{"compound": "LaHBr2", "space_group": "P63/mmc, No. 194", "method": "EV93", "calculated band gap [eV]": 3.8}
{"compound": "Lu2ScAlO6", "space_group": "R3", "system": "Hf substituting for Sc, 1 in 4", "method": "r²SCAN+rVV10", "net spin moment of the cell [μB]": 1, "largest spin moment on one atom [μB]": 0.104}
{"compound": "Ir2CoAl4", "space_group": "R-3m, No. 166", "system": "(0001)-oriented surface, slab thickness = 13.3 Å", "method": "BEEF-vdW", "density of states within about 0.2 eV of the Fermi level [states/eV per atom]": 0.537}
{"compound": "Mg2GeO4", "space_group": "Pbam, No. 55", "system": "(010)-oriented surface, slab thickness = 4.5 Å", "method": "TASK", "electron affinity [eV]": 0.9}
{"compound": "Sc5GeSe5", "space_group": "C2/m", "system": "(100) surface, 5.7 Å film", "method": "r2SCAN meta-GGA", "mean distance to the nearest neighbour [Å]": 2.659, "distance between the film's outermost nuclei [Å]": 4.184, "shortest distance between two atoms [Å]": 2.583}
{"compound": "MnB", "space_group": "Cmcm", "system": "(100) surface, 5.8 Å film", "method": "SOGGA", "remark": "doubtful: it includes the strain energy of another functional's geometry", "surface energy [J/m²]": 4.2}
{"compound": "InGa3S4", "space_group": "Cm", "method": "rev-vdW-DF2", "bulk modulus [GPa]": 32}
{"compound": "Ba2AuCu", "space_group": "R3m, No. 160", "method": "SevenNet-0 (machine-learned potential)", "remark": "without LO-TO splitting", "top optical phonon [cm⁻¹]": 94}
{"compound": "Sr4Pb4Si3Ge", "space_group": "Pm, No. 6", "method": "HSE06 hybrid DFT", "remark": "doubtful: it includes the strain energy of another functional's geometry", "energy of mixing from SrPbSi and SrPbGe in the Pnma structure [meV/atom]": 0.313}
{"compound": "WMo8Pt3", "space_group": "P2/m, No. 10", "system": "V_Mo⁰ defect (site 4 of 5), 24 atoms/cell", "method": "GGA-PBEsol", "density of states within about 0.4 eV of the Fermi level [states/eV per atom]": 0.891}
{"compound": "UPt", "space_group": "R-3m, No. 166", "method": "DFT-LDA", "density of states within about 0.2 eV of the Fermi level [states/eV per atom]": 2.418, "mean Fermi velocity [10⁵ m/s]": 2.079, "largest spin moment on one atom [μB]": 0.000}
{"compound": "PdNiP", "system": "(100) film, about 14 Å thick (on the ordered crystal's own axes)", "method": "HSE06 hybrid DFT", "calculated band gap [eV]": 0.0}
{"compound": "C", "space_group": "Fd-3m, No. 227", "system": "(111)-oriented surface, hydrogen-terminated film, 8.2 Å thick", "method": "r2SCAN meta-GGA", "ionization potential [eV]": 3.7}
{"compound": "PtNi2Cu3", "space_group": "P-6m2, No. 187", "method": "SevenNet-0 (machine-learned potential)", "shear modulus (Hill average) [GPa]": 44.23, "Young's modulus (Hill average) [GPa]": 122.2, "elastic constant C11 [GPa]": 260.6, "elastic constant C12 [GPa]": 178.6, "elastic constant C13 [GPa]": 119.1, "elastic constant C33 [GPa]": 221.8}
{"compound": "AlPSiS", "space_group": "P3m1, No. 156", "system": "isolated sheet, 1-layer slab", "method": "rVV10", "mean electron mass [electron masses]": 0.42}
{"compound": "ZrSn2Se6", "space_group": "P-3m1, No. 164", "system": "V_Zr⁰ defect, 36 atoms/cell", "method": "HSE06+D3(BJ)", "calculated widest gap near the Fermi level [eV]": 0.611, "calculated gap between filled and empty levels [eV]": 0.021}